Computed values

Crystal & Symmetry & Case & Functional & Remark & Formation enthalpy [eV atom⁻¹] \\
\hline
Cu2ClBr & Pmc21 & - & PBE+D3 & doubtful: it includes the strain energy of another functional's geometry & -0.35 \\
trigonal NbWAl$_{10}$ & P312 & 1/1 SL & PBEsol & - & -0.19 \\